DFT results

Formula  Space group  System  Functional  Result
Na2S4O6·2H2O  C2  -  r2SCAN+rVV10  B0 25 GPa
ilmenite-type NiMnO3  -  -  r2SCAN+U  B0 206 GPa
CrFe3(110)  Pm-3m  -  r²SCAN  specific surface energy 2.37 J m⁻²
Ba2CuO2Br  R-3m  -  r2SCAN+rVV10  G 15 GPa; E-modulus 41 GPa
Mg4CdS5  R3m  -  HSE06  magnetization M 0.00 μ_B/atom
Sn2TeSe  R-3m  -  r²SCAN  ρ_calc 6.21 g cm⁻³; energy above the lowest-energy combination of other phases 32 meV per atom; crystal binding energy relative to isolated atoms 3.16 eV/atom; density of states at the Fermi energy 0.00 per eV per atom
Hf6RuGa2  P-62m  (21-30) surface  r²SCAN  specific surface energy 1.98 J m⁻²
LiCdCl3  P21/m  -  r²SCAN  ρ_calc 3.14 g cm⁻³; energy above the lowest-energy combination of other phases 11 meV per atom; crystal binding energy relative to isolated atoms 2.95 eV/atom
Ba3SrTi4O12  I4mm  -  r²SCAN  magnetization M 0.00 μ_B/atom
Ca2InSbO6  R3  -  r²SCAN  ρ_calc 5.37 g cm⁻³; energy above the lowest-energy combination of other phases 28 meV per atom; crystal binding energy relative to isolated atoms 5.03 eV/atom
V7W2Mo2(53-1)  C2/m  -  r²SCAN  specific surface energy 3.06 J m⁻²
Mn6Co6Ga3Ge  R3m  -  r²SCAN  mean atomic volume 12.1 Å3/atom
Pd7Ga  Fm-3m  -  r²SCAN  ΔHf -0.24 eV/atom
CsCO2F  P21/m  -  r²SCAN  B0 11 GPa
Sc3Ni2Zn3(130)  Cmcm  spin-paired calculation  r²SCAN  work function φ 3.76 eV
P4O6S4  I-4c2  -  DD-r2SCANH  smallest vertical gap relative to the band gap Eg, both from DD-r2SCANH 0.00 eV
MnPdAs  P-62m  -  r²SCAN  G 18 GPa; E-modulus 51 GPa
Ti6VO12  P1  -  r2SCAN+U  ideal shear strength on the (001) plane along the a axis 9.72 GPa; shear strain at peak stress 12 %
SrPt2B  P6222  (10-11) surface  r²SCAN  specific surface energy 1.10 J m⁻²
Tl2CN2  P-1  -  HSE06+D3  calculated minimum vertical gap between the valence and conduction bands 2.54 eV; ρ_calc 7.53 g cm⁻³; energy above the lowest-energy combination of other phases 196 meV per atom
Rb3AuSn4  Pmmn  -  r²SCAN  B0 16 GPa
Sr2TeF2  P-3m1  -  r²SCAN  ΔHf -3.25 eV/atom
TiVCu  P4/nmm  -  r²SCAN  G 62 GPa; E-modulus 160 GPa
KZn2(HPO4)(PO4)  P-1  (010)-oriented surface  r²SCAN  specific surface energy 0.44 J m⁻²